Simulation summary

Task: estimate the GGA-PBEsol result for Al3Ni2SiTaTi (Pmm2) (remark: doubtful: the cell and its end members may not have kept one structure).
Answer: TiTaNi2Al4–TiTaNi2Si4 mixing energy (Pmm2 endmembers as reference) -9.831 meV atom⁻¹